1. a shorted capacitor of polar (Pca21) Hf0.5Zr0.5O2 (111) between Ir(111) electrodes, 6 cation planes thick, ordered alloy, fcc Ir strained to fit the film, abrupt single-domain model, polarization counted from cubic fluorite, with 1/2 O removed and 1/2 F added for each outermost cation at its top interface, polarized away from the top interface, planes counted from the interface that the polarization points away from: r2SCAN+rVV10 (remark: not checked against measurements) plane-resolved DOS at E = EF in cation plane no. 1 0.052 per eV per cation, plane-resolved DOS at E = EF in cation plane no. 2 0.0027 per eV per cation, plane-resolved DOS at E = EF in cation plane no. 3 0.00013 per eV per cation, plane-resolved DOS at E = EF in cation plane no. 4 0.00017 per eV per cation, plane-resolved DOS at E = EF in cation plane no. 5 0.0038 per eV per cation, plane-resolved DOS at E = EF in cation plane no. 6 0.067 per eV per cation
2. a shorted capacitor of tetragonal (P4mm) KNbO3 (001) between Au(001) electrodes, 16 cation planes thick, ending in NbO2 below and KO above, fcc Au strained to fit the film, abrupt single-domain model, polarized toward the top interface, planes counted from the interface that the polarization points away from: r2SCAN+rVV10 (remark: not checked against measurements) plane-resolved DOS at E = EF in cation plane no. 1 0.024 per eV per cation, plane-resolved DOS at E = EF in cation plane no. 2 0.00087 per eV per cation, plane-resolved DOS at E = EF in cation plane no. 3 0.0022 per eV per cation, plane-resolved DOS at E = EF in cation plane no. 4 1.6e-05 per eV per cation, plane-resolved DOS at E = EF in cation plane no. 5 0.00017 per eV per cation, plane-resolved DOS at E = EF in cation plane no. 6 7.3e-07 per eV per cation
3. short-circuited Pt(110)/ZrO2(100)/Pt(110) capacitor with a tetragonal (P42/nmc) film, 8 cation planes thick, clamped to the polar phase's lattice, pseudocubic indices, fourfold axis in the plane along the polar phase's long axis, fcc Pt strained to fit the film, abrupt single-domain model, planes counted from an interface, mean of both sides: r2SCAN+rVV10 (remark: not checked against measurements; the electrode is strained by up to 5.3%; an electrode reconstructed) plane-resolved DOS at E = EF in cation plane no. 1 0.0355 per eV per cation, plane-resolved DOS at E = EF in cation plane no. 2 0.0022 per eV per cation, plane-resolved DOS at E = EF in cation plane no. 3 0.00019 per eV per cation, plane-resolved DOS at E = EF in cation plane no. 4 1.95e-05 per eV per cation
4. orthorhombic (Pca2_1) Hf0.5Zr0.5O2(001) ferroelectric capacitor with Ag(111) electrodes at zero bias, 8 cation planes thick, ordered alloy, fcc Ag strained to fit the film, abrupt single-domain model, polarization counted from cubic fluorite, polarized from bottom to top, with one O moved from the film's outermost layer into the electrode at the bottom interface, one per 79 Å², neutral cell, planes counted from the interface that the polarization points away from: r2SCAN+rVV10 (remark: not checked against measurements) plane-resolved DOS at E = EF in cation plane no. 1 0.038 per eV per cation, plane-resolved DOS at E = EF in cation plane no. 2 0.0022 per eV per cation, plane-resolved DOS at E = EF in cation plane no. 3 0.00018 per eV per cation, plane-resolved DOS at E = EF in cation plane no. 4 1.7e-05 per eV per cation, plane-resolved DOS at E = EF in cation plane no. 5 4.8e-05 per eV per cation, plane-resolved DOS at E = EF in cation plane no. 6 0.00054 per eV per cation
5. a shorted capacitor of wurtzite Al0.67Sc0.33N (0001) between Mo(110) electrodes, 8 cation planes thick, ordered alloy with zigzag chains of the rarer cation, bcc Mo strained to fit the film, abrupt single-domain model, with 1/3 N removed and 1/3 O added for each outermost cation at its top interface, polarized toward the top interface, planes counted from the interface that the polarization points away from: r2SCAN+rVV10 (remark: not checked against measurements) plane-resolved DOS at E = EF in cation plane no. 1 0.040 per eV per cation, plane-resolved DOS at E = EF in cation plane no. 2 0.0050 per eV per cation, plane-resolved DOS at E = EF in cation plane no. 3 0.00066 per eV per cation, plane-resolved DOS at E = EF in cation plane no. 4 0.00010 per eV per cation, plane-resolved DOS at E = EF in cation plane no. 5 0.00017 per eV per cation, plane-resolved DOS at E = EF in cation plane no. 6 0.0011 per eV per cation
6. ferroelectric orthorhombic (Pca2_1) Hf0.5Zr0.5O2(111) sandwiched between short-circuited Rh(111) electrodes, 6 cation planes thick, ordered alloy, fcc Rh strained to fit the film, abrupt single-domain model, polarization counted from cubic fluorite, with 1 O added for each outermost cation at its top interface, polarized toward the top interface, planes counted from the interface that the polarization points away from: r2SCAN+rVV10 (remark: not checked against measurements) plane-resolved DOS at E = EF in cation plane no. 1 0.049 per eV per cation, plane-resolved DOS at E = EF in cation plane no. 2 0.0027 per eV per cation, plane-resolved DOS at E = EF in cation plane no. 3 0.00012 per eV per cation, plane-resolved DOS at E = EF in cation plane no. 4 6.3e-05 per eV per cation, plane-resolved DOS at E = EF in cation plane no. 5 0.00094 per eV per cation, plane-resolved DOS at E = EF in cation plane no. 6 0.017 per eV per cation
7. short-circuited Ni(111)/wurtzite ZnO(0001)/Ni(111) capacitor, 8 cation planes thick, fcc Ni strained to fit the film, abrupt single-domain model, planes counted from the interface that the polarization points away from: r2SCAN+rVV10 (remark: not checked against measurements) plane-resolved DOS at E = EF in cation plane no. 1 0.015 per eV per cation, plane-resolved DOS at E = EF in cation plane no. 2 0.0027 per eV per cation, plane-resolved DOS at E = EF in cation plane no. 3 0.0011 per eV per cation, plane-resolved DOS at E = EF in cation plane no. 4 0.00044 per eV per cation, plane-resolved DOS at E = EF in cation plane no. 5 0.00024 per eV per cation, plane-resolved DOS at E = EF in cation plane no. 6 0.00084 per eV per cation
8. (001)-oriented ferroelectric KNbO3 film (P4mm) sandwiched between short-circuited nickel-terminated NiAl(001) electrodes, 16 cation planes thick, ending in NbO2 below and KO above, CsCl-type NiAl strained to fit the film, abrupt single-domain model, polarized toward the top interface, planes counted from the interface that the polarization points away from: r2SCAN+rVV10 (remark: not checked against measurements) plane-resolved DOS at E = EF in cation plane no. 1 0.23 per eV per cation, plane-resolved DOS at E = EF in cation plane no. 2 0.0031 per eV per cation, plane-resolved DOS at E = EF in cation plane no. 3 0.017 per eV per cation, plane-resolved DOS at E = EF in cation plane no. 4 0.00023 per eV per cation, plane-resolved DOS at E = EF in cation plane no. 5 0.0062 per eV per cation, plane-resolved DOS at E = EF in cation plane no. 6 0.00013 per eV per cation